r2SCAN+rVV10//rev-vdW-DF2 predicts that a single Mo adatom on Mo(110) with I preadsorbed at 6.2 × 10¹⁴ atoms/cm² (slab area 1.12 × 10⁻¹⁴ cm² per cell) (remark: the same calculation in rev-vdW-DF2 missed its lab check on clean surfaces) has a formation energy relative to Mo(s) of 1.34 eV and an E_ads − E_ads(clean surface), positive if weaker of 0.16 eV.
ωB97X-D3(BJ) gives gaseous S(OH)(OEt)⁻ (doublet, rearranged, anion of: ethoxo(hydroxo)sulfur) a minimum internuclear distance r_min(S–O) of 1.571 angstrom.